Simulation summary

r2SCAN predicts that SrAuP (P63/mmc) has a relative energy of the half-Heusler phase of 365 meV/atom.

the learned potential PET-MAD, at its own relaxed structure and not DFT's gives hexagonal CaAuAs (P-6m2, no. 187) a volume after relaxation with a machine learning potential of 22.79 A^3/atom, a formation energy from a machine learning potential at its own optimized geometries of -0.945 eV/atom and an energy relative to competing phases from a machine-learning potential at its own optimized geometries of 35 meV/atom.

r²SCAN+rVV10 gives monoclinic Cu2Mo2S5 (P2_1, no. 4) a computed band gap E_g of 0.90 eV.

r²SCAN+rVV10 predicts that orthorhombic GaTiSbO6 (Pbcn, no. 60) has a ΔE_f of -2.37 eV/atom.

r²SCAN+U gives monoclinic SrMnVO5 (C2/c, no. 15) a highest magnetic moment on any atom of 3.19 μ_B, a magnetisation μ_0M of 0.00 T and a FM stabilisation energy against the most favourable competing order of -2 meV per magnetic atom.

r2SCAN predicts that Sr4CaFe5O15 (P4/m) has a highest magnetic moment on any atom of 3.18 μ_B, a magnetisation μ_0M of 0.82 T, a spin polarization ratio at the Fermi energy (absolute value) of 3 % and a FM stabilisation energy against the most favourable competing order of 29 meV per magnetic atom.

HSE06 predicts that Mg2Ga2S5 (P-3m1) has a computed minimum direct energy gap of 2.37 eV and a computed band-gap energy (incl. SOC) of 2.33 eV.

r2SCAN gives FeBe2B2 (Pnnm) a magnetic moment of 0.00 μB per atom.

r²SCAN with spin-orbit coupling predicts that orthorhombic RbCdInBi2 (Cmme, no. 67) has a signed inversion gap at the r2SCAN level (positive if normal, negative if inverted) of -0.05 eV.

r2SCAN gives Pt2Cr3Te4 (P3m1) (remark: the magnetic order is undecided) a highest magnetic moment on any atom of 3.30 μ_B, a magnetisation μ_0M of 0.21 T and a spin polarization ratio at the Fermi energy (absolute value) of 89 %.

r2SCAN gives hexagonal LiCoPd2 (P-6m2, no. 187) a mean atomic volume of 13.7 A^3/atom.

r2SCAN predicts that hexagonal VCr3Ni3 (P-6m2, no. 187) (remark: the magnetic order is undecided) has a highest magnetic moment on any atom of 1.00 μ_B, a magnetisation μ_0M of 0.00 T, a spin polarization ratio at the Fermi energy (absolute value) of 0.00 % and a FM stabilisation energy against the most favourable competing order of -15 meV per magnetic atom.

r²SCAN+rVV10 predicts that LiBiO2 (P4mm) has a D_calc of 7.34 g/cm^3, an energy relative to competing phases of 83 meV/atom and a cohesion energy of 4.00 eV/atom.

LDA predicts that hexagonal Pd3Tl (P6_3/mmc, no. 194) has a ΔE_f of -0.22 eV/atom.

r²SCAN+rVV10 gives monoclinic BiAl3O6 (C2/c, no. 15) a magnetic moment of 0.00 μB per atom.

HSE06 predicts that monoclinic Ga2IrO6 (C2, no. 5) has a ΔE_f of -1.19 eV/atom.

r²SCAN+rVV10 predicts that hexagonal AlO(NO3) (P6_3, no. 173) has a magnetic moment of 0.00 μB per atom.

r²SCAN+U predicts that YBO3 (R-3c) has a magnetic moment of 0.00 μB per atom.

r²SCAN+U predicts that orthorhombic Ni2ZrO5 (Pnnm, no. 58) has a computed minimum direct energy gap of 1.20 eV.

r²SCAN+U gives MnAlZrO5 (P4mm) a computed band gap E_g of 0.00 eV.

r²SCAN, quasi-harmonic to first order predicts that cubic BaO (F-43m, no. 216) has a direction-averaged linear expansion coefficient α_L(300 K) computed with the r2SCAN functional of 4.2 ×10⁻⁶ K⁻¹, a r²SCAN mean coefficient of linear thermal expansion (CLTE) between 300 and 1000 K of 5.1 ×10⁻⁶ K⁻¹, a mode-averaged Grüneisen parameter at room temperature calculated with the r²SCAN functional of 0.45 and a (∂P/∂T)_V at room temperature (r2SCAN) of 0.65 MPa/K. Experiment gives BaO (B1, Fm-3m) a linear thermal expansion coefficient of 17.8 10⁻⁶/K (293 to 1148 K). Experiment gives BaO (Fm-3m) a Grüneisen parameter of 1.56.

r2SCAN predicts that monoclinic Ba2Y2S5 (P2_1/m, no. 11) has a D_calc of 4.06 g/cm^3, an energy relative to competing phases of 57 meV/atom and a cohesion energy of 5.43 eV/atom.

r²SCAN+rVV10 predicts that orthorhombic La2Te3 (Pnma, no. 62) (nonmagnetic calculation) has a cohesion energy of 5.08 eV/atom. Experimentally, La2Te3 (I-43d) has a cohesive energy of 4.76 eV per atom (heats of formation).

r2SCAN predicts that ZnGa2TiO6 (Imm2) has a mean atomic volume of 10.8 A^3/atom.

r²SCAN+rVV10 predicts that triclinic AgCu2PO4 (P-1, no. 2) has a highest magnetic moment on any atom of 0.71 μ_B, a magnetisation μ_0M of 0.01 T, a spin polarization ratio at the Fermi energy (absolute value) of 25 % and a FM stabilisation energy against the most favourable competing order of -11 meV per magnetic atom.

r2SCAN predicts that monoclinic CuMgOF2 (Cc, no. 9) has a ΔE_f of -2.37 eV/atom.

r²SCAN+rVV10 gives monoclinic Cu2Zn3S4 (P2_1, no. 4) a D_calc of 4.67 g/cm^3, an energy relative to competing phases of 31 meV/atom and a cohesion energy of 3.54 eV/atom.

r2SCAN predicts that Sr2YF7 (R-3) has a magnetic moment of 0.00 μB per atom.

r²SCAN+U predicts that monoclinic ZrTiO3 (Cc, no. 9) has a ΔE_f of -3.29 eV/atom.

r2SCAN gives monoclinic CuIrO2 (C2/m, no. 12) a mean atomic volume of 11.0 A^3/atom.

r2SCAN predicts that a cubic Laves phase ScNi2(100) slab (nonmagnetic calculation) has a surface energy per unit area of 2.04 J m-2.

r2SCAN gives Cu11V4O16 (P-4m2) (remark: the magnetic order is undecided) a magnetic moment of 0.03 μB per atom.